Compound  System  Method  Remark  Bond dissociation energy at 0 K [eV]
bond breaking in a free TaBr molecule to give neutral Ta and Br atoms  -  CCSD(T)//ωB97X-D3(BJ)  not checked against measurements; includes a large, rough spin-orbit shift; a ground state's spin is unsure; an atom's spin-orbit lowering may be too small  3.56
gas-phase dissociation Co(CO)2(NO)(CNMe) → Co(CO)(NO)(CNMe) + CO  CNMe: methyl isocyanide  PBE0-D3(BJ)//ωB97X-D3(BJ)  not checked against measurements  1.41
gas-phase dissociation PbMe4 → PbMe3 + CH3  -  PBE0-D3(BJ)//ωB97X-D3(BJ)  not checked against measurements  2.37
reaction HCOF(g) → HCO(g) + F(g)  -  B2GP-PLYP-D3(BJ)//ωB97X-D3(BJ)  not checked against measurements  5.05
the gas-phase dissociation CH2FCF3 → CF3CHF + H  parent molecule: 1,1,1,2-tetrafluoroethane  B2GP-PLYP-D3(BJ)//ωB97X-D3(BJ)  not checked against measurements  4.24
the gas-phase dissociation GaHBr → GaH + Br  -  B2GP-PLYP-D3(BJ)//ωB97X-D3(BJ)  not checked against measurements  2.40
reaction GeH(OH)3(g) → Ge(OH)3(g) + H(g)  -  PBE0-D3(BJ)//ωB97X-D3(BJ)  not checked against measurements  3.36
gas-phase dissociation Cl2 → Cl + Cl  parent molecule: chlorine  r²SCAN-D4//ωB97X-D3(BJ)  not checked against measurements  2.47
reaction C2HF(g) → C2F(g) + H(g)  parent molecule: fluoroacetylene  PBE0-D3(BJ)//ωB97X-D3(BJ)  not checked against measurements  5.60
reaction NiOBr(g) → NiBr(g) + O(g)  -  ωB97M-V//ωB97X-D3(BJ)  not checked against measurements; the double hybrid and the other functionals disagree  3.13
reaction ClCN(g) → CCl(g) + N(g)  parent molecule: cyanogen chloride  r²SCAN-D4//ωB97X-D3(BJ)  not checked against measurements  7.72
vapor-phase P(CF3) splitting into one phosphorus atom and CF3  -  B2GP-PLYP-D3(BJ)//ωB97X-D3(BJ)  not checked against measurements  2.53
gas-phase dissociation GaCl2(OSiMe3) → GaCl2 + OSiMe3  -  PBE0-D3(BJ)//ωB97X-D3(BJ)  not checked against measurements  4.25
the gas-phase dissociation SiFClBr2 → SiFClBr + Br  -  r²SCAN-D4//ωB97X-D3(BJ)  not checked against measurements  3.89
gas-phase dissociation Nb(NtBu)Cl3 → NbCl3 + NtBu  -  B2GP-PLYP-D3(BJ)//ωB97X-D3(BJ)  not checked against measurements  6.13
the gas-phase dissociation Hf(NH2)(NMe2) → Hf(NH2) + NMe2  -  PBE0-D3(BJ)//ωB97X-D3(BJ)  not checked against measurements  3.84